Computed values

clean W(110) surface, reaction Hf(NMe2)4 → C8H23HfN4* + H* (by C-H scission; Hf(NMe2)4 = tetrakis(dimethylamido)hafnium) at a full inhibitor layer of phenylphosphonic acid (bound by PhPO3H2 → PC6H6O3* + ½ H2; 2.0 per nm²), supercell area of 1.48 nm²; r²SCAN+rVV10 (remark: an unconfirmed saddle; other bonds change too); r‡(C–H) for the reacting atoms: 1.80 Å; r‡(H–W) for the reacting atoms: 1.93 Å; r‡(C–W) for the reacting atoms: 3.11 Å
bare Ru(0001), reaction Ru(acac)3 → C15H20O6Ru* + H* (by C-H scission; Ru(acac)3 = tris(acetylacetonato)ruthenium) at a full inhibitor layer of bis(dimethylamino)dimethylsilane (bound by SiMe2(NMe2)2 → SiC6H17N2* + ½ H2; 1.9 per nm²), 1.57 nm² cell; r²SCAN+rVV10; r‡(C–H) for the reacting atoms: 1.63 Å; r‡(H–Ru) for the reacting atoms: 2.32 Å; r‡(C–Ru) for the reacting atoms: 3.38 Å